Simulation summary

1. LaReO4(CO3) in P21, #4, (100)-oriented surface: r²SCAN+rVV10 E_vac − E_VBM 8.37 eV
2. Bi2Zr5O13(010) surface in P21/c, #14: r2SCAN meta-GGA E_vac − E_VBM 5.69 eV
3. HfSn3O8(20-1) surface in P2/m, #10: r2SCAN meta-GGA E_vac − E_VBM 7.76 eV
4. PdSeS(001) surface in P21/c, #14: r²SCAN+rVV10 E_vac − E_VBM 5.02 eV